{"formula": "IrO2", "sg": "P42/mnm", "case": "(001) surface, 6.3 Å film", "xc": "DFT (PBEsol)", "mean nearest-neighbor separation [angstrom]": 1.909, "slab thickness between the outermost nuclei [angstrom]": 4.823, "closest atom–atom distance [angstrom]": 1.884}
{"formula": "NaHg", "sg": "Cmcm", "case": "(001) surface, 10.7 Å film", "xc": "DFT (PBE)", "mean nearest-neighbor separation [angstrom]": 3.186, "slab thickness between the outermost nuclei [angstrom]": 8.588, "closest atom–atom distance [angstrom]": 3.131}
{"formula": "hcp Ru (10-10) surface", "sg": "#194", "case": "7.0 Å film", "xc": "DFT (PBEsol)", "mean nearest-neighbor separation [angstrom]": 2.593, "slab thickness between the outermost nuclei [angstrom]": 5.172, "closest atom–atom distance [angstrom]": 2.592}
{"formula": "TiNiSi (001) surface", "sg": "#129", "case": "18.6 Å film", "xc": "DFT (PBE)", "mean nearest-neighbor separation [angstrom]": 2.444, "slab thickness between the outermost nuclei [angstrom]": 16.20, "closest atom–atom distance [angstrom]": 2.359}
{"formula": "Sb", "case": "thin (10-11)-oriented layer, about 11 Å thick, with Ge for the outermost Sb", "xc": "DFT (PBE)", "mean nearest-neighbor separation [angstrom]": 2.860, "thickness between the outermost atoms [angstrom]": 8.707, "distance from a substituted site to the nearest host atom in the film [angstrom]": 2.829}
{"formula": "MoP (10-10) surface", "sg": "#194", "case": "8.3 Å film", "xc": "DFT-LDA", "mean nearest-neighbor separation [angstrom]": 2.360, "slab thickness between the outermost nuclei [angstrom]": 7.403, "closest atom–atom distance [angstrom]": 2.293}
{"formula": "α-cristobalite-like CO2 (100) surface", "case": "8.0 Å film", "xc": "DFT-LDA", "mean nearest-neighbor separation [angstrom]": 1.305, "slab thickness between the outermost nuclei [angstrom]": 7.051, "closest atom–atom distance [angstrom]": 1.188}
{"formula": "ZnWO4", "sg": "P2/c", "case": "(001) surface, 7.5 Å film", "xc": "DFT (PBE)", "mean nearest-neighbor separation [angstrom]": 1.846, "slab thickness between the outermost nuclei [angstrom]": 7.081, "closest atom–atom distance [angstrom]": 1.767}
{"formula": "PtSb2 (10-10) surface", "sg": "#164", "case": "13.8 Å film", "xc": "DFT (PBE)", "mean nearest-neighbor separation [angstrom]": 2.667, "slab thickness between the outermost nuclei [angstrom]": 12.31, "closest atom–atom distance [angstrom]": 2.643}
{"formula": "ReSSe", "sg": "#164", "case": "freestanding sheet, 2 layers", "xc": "PBE+D3(BJ)", "mean nearest-neighbor separation [angstrom]": 2.443, "thickness between the outermost atoms [angstrom]": 9.894, "average interlayer spacing [angstrom]": 6.333}
{"formula": "InSn", "sg": "P4/mmm", "case": "(110) surface, 9.4 Å film", "xc": "DFT (PBE)", "mean nearest-neighbor separation [angstrom]": 3.166, "slab thickness between the outermost nuclei [angstrom]": 6.923, "closest atom–atom distance [angstrom]": 3.114}
{"formula": "TiGe2O6 (001) surface", "sg": "#5", "case": "11.7 Å film", "xc": "DFT (PBE)", "mean nearest-neighbor separation [angstrom]": 1.751, "slab thickness between the outermost nuclei [angstrom]": 9.502, "closest atom–atom distance [angstrom]": 1.718}